Simulation summary

| compound | symmetry | method | result |
|---|---|---|---|
| Ag₄TaVP₂O₁₂ | Cm, monoclinic | PBEsol | mean V–neighbor distance (2 nearest neighbors) 1.686 Å; mean Ta–neighbor distance (2 nearest neighbors) 1.840 Å |
| V-Nb-Cr compound V₃Nb₂Cr₂ | C2/m, monoclinic | r2SCAN | mean V–neighbor distance (2 nearest neighbors) 2.533 Å |
| titanium vanadium tin oxide (Ti₅VSn₂O₂) | Amm2, orthorhombic | r2SCAN | mean V–neighbor distance (2 nearest neighbors) 2.061 Å |
| Sb₂TaVO₈ | Cm, monoclinic | r2SCAN | mean V–neighbor distance (2 nearest neighbors) 1.714 Å; mean Ta–neighbor distance (2 nearest neighbors) 1.879 Å |